Computed values

Cl loss from SiH3Cl* to form SiH3* and Cl* on the Si-terminated (112) facet of tetragonal-phase WSi2 already carrying 14.5 Si adatoms per nm², A = 1.24 nm² | optB88-vdW//rev-vdW-DF2 (remark: not checked against measurements; the surface itself rearranges; the layer rearranges into a lower form than its reference; an adsorbed state may be short-lived; the search may have missed a lower arrangement of the layer) | reaction energy for separately adsorbed reactants and products: -1.70 eV